Simulation summary

compound; space group; case; theory; remark; result
copper (Cu); No. 225; decohesion at a (111) layer of interstitial boron atoms, 4.52 B atoms/nm² (1 per 4 primitive surface cells), charge-neutral supercell, cleaved between atomic layers 2.06 Å apart; r2SCAN+rVV10 on r2SCAN geometries; "not checked against measurements; a lower form of the guests in the crystal wasn't tried"; "change in the relaxed work of separation per B atom (its segregation energy from the crystal to the new surface, negative if it embrittles) -0.33 eV; relative change in the relaxed work of separation (from the pure crystal's) -6.3 %"
cobalt (Co); No. 194; decohesion at a (0001) layer of interstitial boron atoms, 4.78 B atoms/nm² (1 per 4 primitive surface cells), charge-neutral supercell, cleaved between atomic layers 1.98 Å apart; r2SCAN+rVV10 on rescaled PBEsol geometries; "not checked against measurements; a lower form of the guests in the crystal wasn't tried"; "change in the relaxed work of separation per B atom (its segregation energy from the crystal to the new surface, negative if it embrittles) -0.01 eV; relative change in the relaxed work of separation (from the pure crystal's) -0.1 %; relaxed work of separation (both faces together) 5.07 J/m²"